Simulation summary

| Compound | Symmetry | System | Method | Remark | Result |
|---|---|---|---|---|---|
| α-Al2O3 | R-3c | interstitial Ag, in its lowest form at each charge | r2SCAN meta-GGA | the same atoms are lower as another defect; not checked against measurements | relaxation volume (charge +1, Fermi level at the valence band top) 18.9 Å³; relaxation volume (charge +1, Fermi level at the conduction band bottom) 26.9 Å³; slope of the formation energy with tensile biaxial strain in the (001) plane (charge +1, Fermi level at the valence band top) -286 meV/%; slope of the formation energy with tensile strain under uniaxial stress along [100] (charge +1, Fermi level at the valence band top) -101 meV/% |
| Al(CH₃)₃* → Al(CH₃)₂* + CH₃* over IrAl(110) terminated by Al and Ir, F precoverage 9.8 nm⁻² | - | supercell area of 1.02 nm² | RPBE//rev-vdW-DF2 | the layer has a lower arrangement that the search missed; the surface itself rearranges; the layer rearranges into a higher form than its reference, and a lower one may exist; the search may have missed a lower arrangement of the layer; may include a further rebuilding of the surface; the clean surface was searched harder than the layer; an earlier saddle may be higher; the clean surface's value is doubtful; it binds differently on the clean surface | energy of the transition state less that on the clean surface, both relative to the gas 0.00 eV |
| amorphous HfO₂ surface at a coverage of 6.7 F atoms per nm² | - | surface O atom (bonded to O and 3 Hf; 3.6 Å below the adsorbate-free surface's top heavy atom; one of 2 alike) beside reacted XeF2 (split into Xe (with no bond to the surface) and 2 × F (on Hf)), 0.84 nm⁻² coverage | r2SCAN on r2SCAN+rVV10 geometries | one small patch, and a learned potential made the glass; the surface is metastable, as it has a lower form; other products may be lower | Bader charge of O (ground state) -0.66 e; range of the initial-state O 1s shifts over the like atoms (highest less lowest) 0.27 eV |
| AlOs | #221 | Ni diffusing by the vacancy mechanism, substitutional on the Al site, paired with V_Al | optB86b-vdW on r2SCAN geometries | not checked against measurements; an upper bound; activation energies built on it missed their lab check | migration barrier (in all three dimensions) 3.64 eV; top of the highest hop in which the guest moves (above the lowest guest-vacancy pair) 1.64 eV |
| amorphous SiO₂ bearing 4.1 OH groups per square nanometer | - | C atom (in C6H16N2Zr; bonded to 3 H and C; one of 2 alike) of the adsorbed product of the step O-H* + O-Zr(NEtMe)3* → (O)2Zr(NEtMe)2* + HNEtMe (earlier: Zr(NEtMe)4 binds at O-H and loses NEtMe as HNEtMe), 0.69 nm⁻² coverage | r2SCAN ΔSCF on r2SCAN+rVV10 geometries | its lab check passed, but had no case like this; one small patch, and a learned potential made the glass; the surface is metastable, as it has a lower form; the product may have lower forms | core-level C 1s binding energy (from the vacuum level of the adsorbate-free surface, calibrated to one measured line) 290.04 eV |
| *IrF₆ + *Si → *IrF₅ + *SiF on Ir(100) | - | - | harmonic transition-state theory on RPBE//rev-vdW-DF2 | the path may rise further; only an estimate, as no saddle converged | log10 of the forward rate constant in s⁻¹ (200 °C, per site at unit coverages) 10.4; log10 of the forward rate constant in s⁻¹ (300 °C, per site at unit coverages) 10.7; log10 of the forward rate constant in s⁻¹ (400 °C, per site at unit coverages) 10.9; log10 of the backward rate constant in s⁻¹ (300 °C, per site at unit coverages) -16.5 |
| ordered In₀.₅Al₀.₅P | #115 | W dopant on an Al site | r2SCAN with HSE06 band edges | spin-orbit coupling matters here, and is left out; less sure for a partly filled d or f shell; a charge may not be stable | transition level above valence band (+2/+1) 0.21 eV; transition level below conduction band (+2/+1) 2.06 eV |
| SiH₂I₂ adsorbed on the CH₂CHCH₂-precovered (3.4 nm⁻²), Co/Si-terminated CoSi(100) surface | - | supercell area of 1.17 nm² | rev-vdW-DF2 | the layer rearranges into a higher form than its reference, and a lower one may exist; it may split as it lands | shortest bond from adsorbate Si to surface Co 2.18 Å; shortest bond from adsorbate H to surface Co 1.53 Å; shortest bond from adsorbate I to surface Co 2.62 Å; longest I-Si bond length within the adsorbate 2.65 Å; longest Si-H bond length within the adsorbate 1.86 Å |
| (0001)-oriented β-Si₃N₄ covered by NH₂ and NH species at respective areal densities of 6.0 and 6.0 per nm² | - | etch step (*N)2(*NH)Ti(NH2) + HCl(g) → (*N)2(*NH)TiCl + NH3(g) (HCl replacing NH2; Ti in place of the reacting Si atom), cell area 1.50 nm² | r2SCAN+rVV10 | the saddle covers only a later part of the step | zero-point correction to the activation barrier (from the start of the path) -0.04 eV; zero-point correction to the transition-state energy (relative to the separated reactants) 0.20 eV |
| the reaction IrCl(CO)3* → Ir(CO)3* + Cl* on Si-terminated IrSi(011) (axes b < a < c) precovered with 10.2 H per nm² | - | 1.57 nm² cell | rev-vdW-DF2 | this method missed its lab check on clean surfaces' barriers; the layer rearranges into a higher form than its reference, and a lower one may exist | activation barrier from the adsorbed reactant 0.46 eV; energy of the transition state less that on the clean surface, both relative to the gas 0.99 eV |
| ordered Hf₀.₅Zr₀.₅O₂ | #7 | C dopant on an O site neighboring an Al dopant on a Hf site, polar orthorhombic phase, Hf and Zr in alternate (001) planes, charge 0, spin 1/2, on the O site with 2 Hf and 1 Zr at a mean 2.11 Å, about C1 symmetry, nucleus: O with 1 C at 1.47 Å, 1 Hf at 2.11 Å and 2 Zr at 2.25 to 2.78 Å, 1.47 Å from the atom with the most spin | HSE06 hybrid DFT | - | net p spin on the atom (in its PAW sphere) 0.039 electrons |
| amorphous InGaZnO₄ slab bearing 6.9 OH per square nanometer of surface | - | band of the skeletal bend at SiH2 bonded to N and O (mixed with the skeletal bend at C bonded to three C and N; rock of CH3 bonded to C; one mode per cell) at the reacting site before the step O-H* + O-SiH2(NHtBu)* → (O)2SiH2* + tBuNH2 (earlier: SiH2(NHtBu)2 binds at O-H and loses NHtBu as tBuNH2), 1.2 nm² surface cell | rev-vdW-DF2 | not checked against measurements; one small patch, and a learned potential made the glass | infrared intensity (per cell, field normal to the surface) 1.5 km/mol |
| non-crystalline In-Zn oxide of metal composition In:Zn = 1:1 | - | O atom (bonded to 3 In and 1 Zn; 3.91 Å from the defect) at interstitial H (charge +1; as a hydroxyl; nearest metals Zn at 2.2 Å, In at 2.6 Å, In at 2.7 Å, In at 2.7 Å and In at 2.9 Å) | r2SCAN meta-GGA | not checked against measurements; a learned potential made the glass; without the cell's charged background, about 0.2 eV higher per unit of positive charge; with the core hole its sign may differ | initial-state O 1s binding-energy shift (relative to its element's mean in the defect-free film) 0.02 eV; initial-state O 1s binding-energy shift (relative to the same atom without the defect) 0.04 eV |
| inward diffusion of P at the Si-terminated tetragonal MoSi2(112) surface | - | 1.2 P atoms/nm², from its most stable site on the surface to that up to 2.15 Å deep | RPBE + harmonic transition-state theory on rescaled rev-vdW-DF2 geometries and vibrations | not checked against measurements; the saddle leads to a state with a displaced host atom | log10 of the rate constant in s⁻¹ (200 °C) -34.4; log10 of the rate constant in s⁻¹ (300 °C) -26.2; log10 of the rate constant in s⁻¹ (400 °C) -20.4 |
| interstitial H near the interface of Al2O3 on cation-terminated In0.5Ga0.5As(001) | - | 0.6 Å into the amorphous Al2O3 from interface 1, the upper cation-terminated (001) face of In0.5Ga0.5As against Al2O3, bonded to 1 O at charge +1, bonded to 1 O at charge -1, Fermi level at the VBM of In0.5Ga0.5As, against H2 molecules | HISS | one site in one model; the H stays a proton, with its electrons on the stack's own atoms; not converged with the cell's size; not checked against measurements | formation energy (charge 0) 1.11 eV |
| tantalum metal (Ta) | #229 | B–vacancy complex, B coordinated by 9 Ta | RPBE on rescaled r2SCAN geometries | not checked against measurements | binding energy of interstitial B to the vacancy (positive if they attract, without zero-point energy) 1.03 eV; binding energy of interstitial B to the vacancy (positive if they attract, with zero-point energy from r2SCAN) 1.11 eV |